Calculated properties

When VIrGa (space group I4mm) is calculated with HSE06, the density of states within about 0.2 eV of the Fermi energy is 0.496 states/eV per atom and the average vF is 4.590 10⁵ m/s.

When WAs (space group P4/nmm) is calculated with PBEsol+SOC, the density of states within about 0.2 eV of the Fermi energy is 0.482 states/eV per atom and the average vF is 5.741 10⁵ m/s.

When Hf2ScN (space group P63/mmc) (-1.2% [11-20] uniaxial strain) is calculated with LDA, the density of states within about 0.2 eV of the Fermi energy is 1.046 states/eV per atom.

We ran WC on LiPtIn2 (space group Fm-3m) and found that its density of states within about 0.2 eV of the Fermi energy is 0.253 states/eV per atom and its average vF is 10.76 10⁵ m/s.

When CaLa2Hg3 (space group P4/mmm) is calculated with r2SCAN+D3(BJ), the density of states within about 0.2 eV of the Fermi energy is 0.909 states/eV per atom.

We ran PBEsol on ZnCu (space group P-6m2) and found that its density of states within about 0.2 eV of the Fermi energy is 0.301 states/eV per atom, its average vF is 10.25 10⁵ m/s, its isotropically averaged Drude plasma energy is 8.825 eV, its intraband plasma energy for polarisation parallel to the basal plane is 8.575 eV, its unscreened plasma frequency along c is 9.305 eV and its orientationally averaged ρλ figure of merit is 7.315 10⁻¹⁶ Ω m².

When WMoSiN (space group Pmm2) is calculated with r2SCAN+D3(BJ)-ATM, the density of states within about 0.2 eV of the Fermi energy is 0.375 states/eV per atom, the average vF is 3.984 10⁵ m/s, the isotropically averaged Drude plasma energy is 4.065 eV and the orientationally averaged ρλ figure of merit is 15.49 10⁻¹⁶ Ω m².

We ran TM on ordered LaAs0.5Sb0.5 (space group P4/mmm) and found that its density of states within about 0.2 eV of the Fermi energy is 0.106 states/eV per atom.

When GaAl3N3As (space group P3m1) is calculated with PBEsol, the density of states within about 0.2 eV of the Fermi energy is 0.152 states/eV per atom.

We ran HSE06 on ordered Zr2In0.5Ga0.5 (space group C2/m) and found that its density of states within about 0.2 eV of the Fermi energy is 0.399 states/eV per atom.

When ordered Ba0.5Ca0.5PtN (space group P-4m2) is calculated with r2SCAN, the density of states within about 0.2 eV of the Fermi energy is 0.288 states/eV per atom, the isotropically averaged Drude plasma energy is 4.582 eV, the intraband plasma energy for polarisation parallel to the basal plane is 5.574 eV, the orientationally averaged ρλ figure of merit is 17.08 10⁻¹⁶ Ω m² and the ρλ figure of merit for basal-plane transport is 11.55 10⁻¹⁶ Ω m².

We ran PBEsol on VCrIr3Mn3 (space group P-6m2) (-2% uniaxial strain along [11-20]) and found that its density of states within about 0.2 eV of the Fermi energy is 1.261 states/eV per atom, its E_strained − E_unstrained is 7.199 meV per atom and its uniaxial stress (+ tensile, − compressive) is -9.720 GPa.

We ran HSEsol+SOC on BaAsF (space group Cmcm) (+1% isotropic strain within the (001) plane) (remark: doubtful) and found that its density of states within about 0.2 eV of the Fermi energy is 0.159 states/eV per atom.

We ran r2SCAN+SOC on CoSn2 (space group I4/mcm) (+2.4% strain along the [100] axis, no transverse cell relaxation) and found that its density of states within about 0.2 eV of the Fermi energy is 0.454 states/eV per atom, its E_strained − E_unstrained is 6.942 meV per atom and its uniaxial stress (+ tensile, − compressive) is 5.007 GPa.

We ran WC on AgGeSb (space group P63mc) (remark: doubtful) and found that its density of states within about 0.2 eV of the Fermi energy is 0.461 states/eV per atom.

We ran HSE06 on Pt3Cd (space group Pm-3m) (-0.8% isotropic strain within the (001) plane) and found that its density of states within about 0.2 eV of the Fermi energy is 0.721 states/eV per atom, its average vF is 5.394 10⁵ m/s, its E_strained − E_unstrained is 1.292 meV per atom and its direction-averaged in-plane stress σip (positive for tension) is -1.524 GPa.

When Fe2In3 (space group P-3m1) is calculated with LDA (VWN), the density of states within about 0.2 eV of the Fermi energy is 0.536 states/eV per atom, the spin polarization near EF is -42.90 % and the max. atomic spin moment ms is 2.205 μ_B.

When CaZnGe (space group P4/nmm) is calculated with HSE06, the density of states within about 0.2 eV of the Fermi energy is 0.175 states/eV per atom.

When La2AgC (space group R-3m) (constrained to the Y2AgC lattice) is calculated with HISS, the density of states within about 0.2 eV of the Fermi energy is 0.595 states/eV per atom and the average vF is 3.606 10⁵ m/s.

We ran WC on NbCoNiAl (space group F-43m) (-1% [111] uniaxial strain) and found that its density of states within about 0.2 eV of the Fermi energy is 1.038 states/eV per atom, its average vF is 2.070 10⁵ m/s, its spin polarization near EF is -19.98 % and its max. atomic spin moment ms is 0.445 μ_B.

When CrB-type YGe (applied [010]–[100] shear of +3.6%) is calculated with r2SCAN+D3(BJ)+SOC, the density of states within about 0.2 eV of the Fermi energy is 0.454 states/eV per atom, the average vF is 4.980 10⁵ m/s, the E_strained − E_unstrained is 5.191 meV per atom and the tangential stress is 2.048 GPa.

When LaScAuSi2 (space group I-4m2) is calculated with LDA, the density of states within about 0.2 eV of the Fermi energy is 0.541 states/eV per atom.

We ran r2SCAN on TaZrC (space group P3m1) (constrained to the HfZrC lattice) and found that its density of states within about 0.2 eV of the Fermi energy is 1.077 states/eV per atom, its average vF is 2.484 10⁵ m/s, its isotropically averaged Drude plasma energy is 3.947 eV, its intraband plasma energy for polarisation parallel to the basal plane is 3.878 eV, its unscreened plasma frequency along c is 4.081 eV and its orientationally averaged ρλ figure of merit is 9.453 10⁻¹⁶ Ω m².

When ZnPt2In (space group Pmm2) (on the lattice of MgPt2In) is calculated with HSE06, the density of states within about 0.2 eV of the Fermi energy is 0.246 states/eV per atom and the average vF is 12.14 10⁵ m/s.

When Li3Ga (space group Fm-3m) (on the lattice of Li3Au) is calculated with PBEsol, the density of states within about 0.2 eV of the Fermi energy is 0.380 states/eV per atom, the average vF is 8.323 10⁵ m/s, the isotropically averaged Drude plasma energy is 6.920 eV and the orientationally averaged ρλ figure of merit is 8.911 10⁻¹⁶ Ω m².

We ran PBEsol on ZrTiSi (space group I4/mmm) and found that its density of states within about 0.2 eV of the Fermi energy is 0.882 states/eV per atom.

When AlP (space group I4mm) is calculated with LDA, the density of states within about 0.2 eV of the Fermi energy is 0.302 states/eV per atom and the average vF is 6.713 10⁵ m/s.

We ran LDA (VWN) on Zr2Ti2Ru (space group R-3m) and found that its density of states within about 0.2 eV of the Fermi energy is 0.835 states/eV per atom.

When Pt2AuZn3 (space group P4/mmm) is calculated with PBEsol, the density of states within about 0.2 eV of the Fermi energy is 0.270 states/eV per atom, the G_VRH is 49.92 GPa, the Young's modulus E in the Hill approximation is 136.8 GPa, the elastic stiffness constant C11 is 255.4 GPa, the elastic stiffness constant C12 is 131.5 GPa and the elastic stiffness constant C13 is 154.0 GPa.

We ran SCAN+rVV10 on GeSbS3 (space group R3m) and found that its density of states within about 0.2 eV of the Fermi energy is 0.562 states/eV per atom.

We ran HSE06 on Ge3Si2C (space group P3m1) (+2.4% isotropic strain within the (11-20) plane) and found that its density of states within about 0.2 eV of the Fermi energy is 0.042 states/eV per atom.

We ran vdW-DF on Sc4PtIr3 (space group I4/mmm) and found that its density of states within about 0.2 eV of the Fermi energy is 0.377 states/eV per atom.